rev-vdW-DF2 gives Hf₆Sc₂In (space group Immm) (remark: doubtful: it includes the strain energy of another functional's geometry) a mixing energy relative to Sc₈In and Hf₈In in the I4/mmm structure of -2.317 meV/atom. rev-vdW-DF2 gives Hf₅Sc₃In (space group Fmm2) (remark: doubtful: it includes the strain energy of another functional's geometry) a mixing energy relative to Sc₈In and Hf₈In in the I4/mmm structure of 7.906 meV/atom.